DFT results

1. ordered Na₀.₅Li₀.₅Zn₂InTe₄ (space group No. 6): HSE06 formation energy from the elements -0.66 eV atom⁻¹
2. NdBO3 (space group Pnma): r2SCAN formation energy from the elements -3.30 eV atom⁻¹
3. YTiTaO6 (space group Pna21): r2SCAN formation energy from the elements -3.49 eV atom⁻¹
4. Zn₂WMo₂O₈ (space group No. 36): r2SCAN formation energy from the elements -2.00 eV atom⁻¹
5. Zn₃As₂ (space group No. 63): r²SCANh formation energy from the elements -0.20 eV atom⁻¹; vs measured: Zn3As2 (tetragonal): formation enthalpy -134.7 kJ/mol (298 K)
6. Ta₇CrFe₈Sb₈ (space group No. 216): r2SCAN formation energy from the elements -0.13 eV atom⁻¹
7. LaAuSc₂Te₆ (space group No. 36): r2SCAN formation energy from the elements -1.12 eV atom⁻¹
8. CaHfO₂ (space group No. 160): HSEsol formation energy from the elements -2.70 eV atom⁻¹
9. LaBi₃Ge₃Se₃S₉ (space group No. 9): r2SCAN formation energy from the elements -0.67 eV atom⁻¹
10. Lu₄HfGe₂O₁₂ (space group No. 8): HSE06 formation energy from the elements -3.12 eV atom⁻¹
11. Mg₄Te₃I₂ (space group No. 119): r²SCAN+rVV10 formation energy from the elements -1.06 eV atom⁻¹
12. Mn₃B₄ (space group No. 71): r2SCAN formation energy from the elements -0.39 eV atom⁻¹; vs measured: formation enthalpy -236.4 kJ/mol (orthorhombic, 298 K)
13. ScTi2VB8 (space group Fmmm): r2SCAN formation energy from the elements -0.98 eV atom⁻¹
14. Li₃Be₃As₂P (space group No. 129): r2SCAN formation energy from the elements -0.60 eV atom⁻¹
15. SiBCP (space group R3m): r²SCAN+rVV10 formation energy from the elements -0.27 eV atom⁻¹
16. PbMoO4 (space group P21/c): r²SCAN+U formation energy from the elements -1.83 eV atom⁻¹; vs measured: PbMoO4 (wulfenite, I41/a): formation enthalpy -1051.9 kJ/mol (298.15 K)
17. WSi2N4 (space group R3m): r2SCAN formation energy from the elements -1.11 eV atom⁻¹
18. HgGeS (space group No. 44): r²SCAN+rVV10 formation energy from the elements -0.14 eV atom⁻¹
19. ordered MgCuSn₀.₅Ge₀.₅ (space group No. 115): r²SCAN+rVV10 formation energy from the elements -0.15 eV atom⁻¹
20. KMn2FeO6 (space group P-31m): r²SCAN+U formation energy from the elements -1.88 eV atom⁻¹
21. Sn₈O₁₅F (space group No. 25), no spin: r2SCAN formation energy from the elements -1.85 eV atom⁻¹
22. BeAlCrSe₄ (space group No. 74): PBEsol formation energy from the elements -0.69 eV atom⁻¹
23. Th2S3-type Ti₂O₃: r²SCAN+U formation energy from the elements -3.08 eV atom⁻¹; vs measured: Ti2O3 (trigonal, R-3c): formation enthalpy -1521 kJ/mol (298 K)
24. ordered Zr₀.₇₅Ti₀.₂₅Ta₄N₆ (space group No. 149): r2SCAN formation energy from the elements -1.47 eV atom⁻¹